Simulation summary

* polar orthorhombic (Pca21) ZrO$_2$ with Si on 6.25% of the cation sites, (001) film at -2% biaxial strain, one quasi-random Zr30Si2O64 cell, single domain, axis 1 the long one and 3 along the polarization as counted from fluorite: DFT-LDA (remark: not checked against measurements) piezoelectric constant e31 -1.28 C/m², piezoelectric constant e32 -3.39 C/m², piezoelectric constant e15 -0.14 C/m², piezoelectric constant e24 1.29 C/m²